DFT results

Zn₈S₃SeTe₄ in P3m1, No. 156 | PET-OMat-S (machine-learned potential) | heat of formation -0.57 eV atom⁻¹
Ag₄IrCu in I422, No. 97 | PET-OMat-S (machine-learned potential) | heat of formation 0.33 eV atom⁻¹
AuAg₂In in P4/mmm, No. 123 | PBEsol | heat of formation -0.12 eV atom⁻¹
NaCd₂InBr₆ in R3, No. 146 | MACE-MPA-0 (machine-learned potential) | heat of formation -1.08 eV atom⁻¹
TiIrSi in P6̄2m, No. 189 | optB88-vdW | heat of formation -0.92 eV atom⁻¹
Al₅N₂AsSb₂ in Cm, No. 8 | SCAN+rVV10 (remark: doubtful: it includes the strain energy of another functional's geometry) | heat of formation -0.52 eV atom⁻¹
Ca₂BiIO₆ in R3, No. 146 | LAK (remark: doubtful: it includes the strain energy of another functional's geometry) | heat of formation -1.84 eV atom⁻¹
TaPt₅ in C2/m, No. 12 | HSE06 | heat of formation -0.66 eV atom⁻¹
Ca4Po3Te in Pm-3m | revTPSS | heat of formation -1.53 eV atom⁻¹
Sr₃GeO₄ in Amm2, No. 38 | PBEsol | heat of formation -2.45 eV atom⁻¹
GaAl2BP4 in R3m | HSE06 | heat of formation -0.41 eV atom⁻¹
CuSi₂ in P4/mmm, No. 123 | r2SCAN | heat of formation 0.34 eV atom⁻¹